DFT results

PBE0-D3(BJ)//ωB97X-D3(BJ) predicts that the gas-phase reaction e + PH₂(NiPr₂) → PH₂ + NiPr₂⁺ + 2e with rearrangement of the cation (remark: not checked against measurements) has a thermochemical threshold at 0 K of 7.26 eV. r²SCAN gives the point defect Ti_Ga in 3C-GaP (charge +1) (remark: such values missed their lab check, which had only other elements; one k-point can split like atoms by about 0.3 eV) an initial-state P 2p core-level binding-energy shift relative to the perfect crystal, averaged over 4 atoms 2.4 Å from the defect center of 0.19 eV and an initial-state Ga 2p core-level binding-energy shift relative to the perfect crystal, averaged over 12 atoms 3.9 Å from the defect center of 0.36 eV. r²SCAN gives one impact of a neutral 25 eV Ne atom on Si(100)-(2×1):Br with one Br per dimer Si atom (incident along the normal, aimed at a point 0.1 Å from the highest Si atom, on a line that passes 0.77 Å from Br 2.1 Å above the top and 0.10 Å from Si at the top, slab at 0 K, at the moment of the greatest force on the projectile) (remark: not checked against measurements; one trajectory, not a mean) a potential energy change ΔE_pot from the resting slab and far-off projectile of 14.86 eV. r²SCAN with semicore states gives an O atom (bonded to 2 In and 2 Zn at 1.99 to 2.24 Å) in amorphous In-Ga-Zn oxide (In:Ga:Zn = 2:1:3) (defect-free, quenched sample 7) (remark: such values missed their lab check; a learned potential made the glass) a ¹⁷O quadrupolar coupling constant C_Q of -2.63 MHz. transition-state theory on rev-vdW-DF2//r²SCAN+rVV10 predicts that the reaction O-H* + O-Mg(C5H5)* → (O)2Mg* + CpH (later ligand exchange; following O-H* + MgCp2 → O-Mg(C5H5)* + CpH; the grafted Mg is bonded to one O and one OH of the surface) on α-cristobalite SiO₂(101) surface with 4.9 single silanol groups/nm² (1.63 nm² cell) (remark: r2SCAN+rVV10 missed its lab check on barriers; a lower path may exist; may be largely strain; the products lie above the transition state) has a log₁₀(k/s⁻¹) for barrier crossing at 100 °C of 11.1, a log₁₀(k/s⁻¹) for barrier crossing at 200 °C of 11.5, a log₁₀(k/s⁻¹) for barrier crossing at 300 °C of 11.7 and a log₁₀(k/s⁻¹) for barrier crossing at 400 °C of 11.8. r²SCAN+rVV10 gives a surface W atom (bonded to 10 W, and to 2 C of the adsorbate; 0.1 Å below the adsorbate-free surface's top heavy atom) beside intact adsorbed hexafluorobutadiene on bare (110)-oriented tungsten surface (coverage 0.88 per nm²) (remark: at best metastable, as a reacted form is lower) a shortest W–W bond length of 2.64 Å, a W-W bond length (max) of 3.19 Å, a minimum substrate–adsorbate bond length d(W–C) of 2.21 Å and a longest surface–adsorbate W–C bond of 2.31 Å. r²SCAN with a full core hole predicts that an O atom (of a hydroxyl; neighbours In at 2.19 Å (which has 5 O), In at 2.31 Å (6 O), In at 2.47 Å (5 O); H at 0.974 Å; 0.97 Å from the defect) at interstitial H (charge +1; as a hydroxyl; nearest metals In at 2.6 Å, In at 2.7 Å, In at 3.1 Å, In at 3.3 Å and In at 3.4 Å) in amorphous In2O3 (1 eV broadening, energy scale calibrated to ZnO's measured peak) (remark: such values missed their lab check; a learned potential made the glass; includes a lasting rearrangement of the glass) has a leading-edge position of the O K-edge XAS at σ_abs = 0.25 Mb of 533.09 eV, an O K-edge XAS centroid (528–548 eV) of 539.17 eV, an energy position of peak 1 of 2 in the O K-edge X-ray absorption near-edge structure of 535.1 eV and an O K-edge absorption peak energy (2nd of 2 peaks) of 538.3 eV. harmonic transition-state theory on r²SCAN+rVV10//rev-vdW-DF2 gives Al(CH₃)₃* → Al(CH₃)₂* + CH₃* over NiAl(110) terminated by Al and Ni, PF₃ precoverage 3.2 nm⁻² (0.94 nm² cell) (remark: the same calculation in rev-vdW-DF2 missed its lab check on clean surfaces' barriers; it may split as it lands) a log10(k_f/s⁻¹) at 200 °C of 12.3, a log10(k_f/s⁻¹) at 300 °C of 12.3 and a log10(k_f/s⁻¹) at 400 °C of 12.4. ωB97M-V/SMD//B3LYP-D4 gives the Al-O bond-breaking reaction in wet etching of Al silicate by aqueous HBr (cluster model Al(OH)₂(H₂O)-OSi(OH)₃) (3 further explicit waters, etchant at 1 mol/L, its parts already together, a path on which the metal first binds the new group) (remark: this method missed its lab check; the change with temperature is unreliable; the metal has fewer neighbors than in many solids, so may react far more easily than its film; the metal may hold too few waters; ωB97M-V's barriers on metals are below measured ones; forms with a further bridge, which can be much lower, were left out) a ΔG‡ at 80 °C (maximum rise in G from the reactants or any prior minimum) of 68.8 kJ/mol and a log10 of the pseudo-first-order Eyring rate constant per bond in s⁻¹ at 80 °C and 1 mol/L preassociated etchant of 2.7. LAK on r²SCAN geometries gives an In atom (bonded to 6 O at 2.10 to 2.28 Å) in amorphous 3:1:1 indium-gallium-zinc oxide (defect-free, quenched sample 7) (remark: such values missed their lab check, which had only other elements; a learned potential made the glass) a QCC C_Q for In-115 of 184 MHz. PBE0-D3(BJ)/SMD//B3LYP-D4 predicts that Si-H bond scission in Si(OSiH₃)(SiH₃)₂-H by water, helped by NH₃, in aqueous solution (cluster model of native silicon oxide) (3 further explicit waters, etchant at 1 mol/L, associative path) (remark: this method missed its lab check; the change with temperature is unreliable) has a log10(k_Eyring/s⁻¹) per bond at 80 °C with 1 mol/L etchant of 2.8. transition-state theory on r²SCAN+rVV10 predicts that a single Ta adatom at a triangular-microfacet step edge (B step) on the (111) face of Ir (remark: this method missed its lab check on barriers; the program warned about an electronic state; the prefactor is assumed, and may be tenfold off) has an exchange rate per path for step descent at 25 °C of 320000 s⁻¹, an exchange rate per path for step descent at 100 °C of 7.9e+06 s⁻¹, an exchange rate per path for step descent at 250 °C of 3e+08 s⁻¹ and an exchange rate per path for step descent at 400 °C of 2.2e+09 s⁻¹. HSE06 on r²SCAN geometries gives an O atom (bonded to 1 In and 2 Ga; 3.84 Å from the defect) at interstitial H (charge -1; as a hydroxyl; nearest metals Ga at 2.4 Å, Ga at 2.6 Å, Ga at 2.6 Å, In at 2.7 Å and In at 3.4 Å) in a-In-Ga-O (cation ratio In:Ga = 1:1) (remark: such values missed their lab check; a learned potential made the glass; metals trap two of the electrons, and in HSE06 such forms are almost never as stable as charge +1) a ¹⁷O quadrupolar coupling constant C_Q of 5.09 MHz. r²SCAN gives the platinum silicide PtSi (Pnma) (MnP-type structure, axes b < a < c, in tension along [010], other stresses relaxed) (remark: in r2SCAN the structure is unstable, or nearly so, even before it's strained) a true tensile stress σ at ε = 1% of 1.72 GPa, a true tensile stress σ at ε = 2.5% of 4.31 GPa, a true tensile stress σ at ε = 5% of 8.50 GPa, a true tensile stress σ at ε = 7.5% of 12.6 GPa, a true tensile stress σ at ε = 10% of 16.1 GPa and a true tensile stress σ at ε = 12.5% of 18.7 GPa. rev-vdW-DF2//r²SCAN+rVV10 predicts that the reaction Hf* + F* + HCl(g) → HfCl* + HF(g) at a top Hf atom (originally bonded to 6 F; already out on the surface, 6.3 Å from its lattice site) on fluorinated monoclinic HfO₂(1̄11) surface at a F coverage of 18.3 nm⁻² (in a rebuilt form of the surface, 1.31 nm² cell) (remark: not checked against measurements; the surface has many rebuilt forms, and lower ones may exist; the surface is metastable, as it has a lower form) has a ΔE_uptake of the ligand of 0.25 eV. HSE predicts that a V_Ga-Mn_Ga pair in hexagonal GaN (charge +1, spin 2, about C1 symmetry, nucleus: Ga with 4 N at 1.93 to 1.97 Å, 6.1 Å from the atom with the most spin) (remark: a state with opposed spins is lower; the ground state is unsure; the isotropic part lacks core polarization) has a smallest-magnitude principal value of the ⁶⁹Ga hyperfine tensor of -23.0 MHz, a middle principal value of A(⁶⁹Ga) by magnitude of -23.5 MHz and a principal value of A(⁶⁹Ga) with the greatest magnitude of -23.6 MHz. HSE predicts that interstitial Cl in non-crystalline In-Zn oxide of metal ratio In:Zn = 1:2 (mean over sites) (remark: a learned potential made the glass; not checked against measurements; a lower hop is often missed; one hop doesn't show how mobile it is; the sites that gave a value needn't be typical) has a minimum hopping barrier E_b of Cl in charge state -1 of 1.04 eV. r²SCAN+rVV10 predicts that a Si atom (bonded to 2 C and 2 Cl, and to O of the surface) of intact adsorbed SiMe2Cl2 on OH-terminated amorphous HfO₂ (6.7 OH nm⁻²) (coverage 0.84 per nm²) (remark: one small patch, and a learned potential made the glass; at best metastable, as a reacted form is lower; a bond of the surface opens) has a minimum Si–C bond length of 1.86 Å, a d_max(Si–C) of 1.88 Å, a minimum Si–Cl bond length of 2.35 Å, a d_max(Si–Cl) of 2.39 Å, a Si–O(surf) bond length of 1.66 Å and a perpendicular height above the outermost heavy atom of the adsorbate-free substrate of 0.1 Å. r²SCAN predicts that Si3Ge (P-4m2) with Se on 6.25% of the Ge sites (7.5×10²⁰ cm⁻³) (ordered alloy, periodic array of neutral dopants, at the undoped r2SCAN lattice, no spin-orbit coupling) (remark: not checked against measurements; its carriers are neither clearly free nor bound; the conduction band edge is ill-defined) has an energy shift on doping of the lowest component of the split conduction band minimum of -0.340 eV, a spectral weight of the lowest sublevel of the split CBM of 72 %, a change in energy on doping of the second-lowest level arising from the conduction band edge splitting of 0.232 eV and a spectral weight of the second-lowest sublevel of the split CBM of 19 %. r²SCAN on HSE06 geometries predicts that a Zr_Ga-Li_Ga pair in monoclinic Ga₂O₃ (charge 0, spin 1/2, on the Ga site with 4 O at a mean 1.84 Å and the Ga site with 6 O at a mean 2.00 Å, about C1 symmetry, nucleus: Ga with 6 O at 1.92 to 2.07 Å, 2.0 Å from the atom with the most spin) (remark: the isotropic part lacks core polarization; in a test radical the isotropic part was over 25% off the all-electron value) has a gallium-69 contact hyperfine constant of -59.1 MHz and a dipolar hyperfine coupling T(⁶⁹Ga) (A∥ = A_iso + 2T) of -0.58 MHz. GGA-PBEsol gives the [010]-oriented step edge on the (100) face of Pt (Fm3̄m) (unreconstructed, one layer high, from the vicinal (701) surface with terraces 13.7 Å wide) (remark: the same calculation in r2SCAN+rVV10 missed its lab check) a step formation energy E_step per unit cell along the step of 245 meV and a step energy per unit length of 62.5 meV/Å. HSE predicts that a V_O–2F complex near the Si₄O₅N₂/Si(001) interface (0.3 Å into the amorphous Si4O5N2 from interface 1) (remark: one site in one model; its depth differs with its charge; this method missed its lab check) has an isotropic Si-29 hyperfine coupling constant of the atom with the largest spin density, charge state +1 of -265.5 MHz. LAK + Landauer transport gives the asymmetric 48.9° grain boundary (1 -4 0)/(-10 -2 7) (Σ51) in fluorite PtAl2 (remark: the same calculation in r2SCAN missed its lab check on pure metals' clean boundaries) an AR of 1.02 fΩ m², a R̄ (incident from (1 4̄ 0) grain) of 48.9 %, a R̄ (incident from (1̄0 2̄ 7) grain) of 47.8 % and an area-normalized Landauer conductance of 0.4741 ×10¹⁵ S/m². r²SCAN predicts that technetium substituting for gallium in gallium arsenide (spin magnetic moments of 1 and 0 μB in charge states +1 and 0, respectively) (remark: such barriers missed their lab check, and real ones can be far lower) has a classical electron-capture energy barrier from the crossing of the configuration-coordinate curves, initial charge +1 of 2.39 eV, a classical thermal barrier for hole capture from the 1D configuration-coordinate model, starting charge state 0 of 0.00 eV and a Marcus hole-capture barrier, q = 0 of 0.00 eV.